Simulation summary

- CaSrLi3PN4 (P21, no. 4): r2SCAN density 3.22 g/cm³, energy above competing phases -25 meV/atom, cohesive energy 4.13 eV/atom
- Sc2CuSr2BaLiO5Te2 (I-4m2, no. 119): the study of doping limits (r2SCAN, against HSE06's band edges) p-type doping limit above the valence-band top -0.57 eV, n-type doping limit below the conduction-band bottom 2.41 eV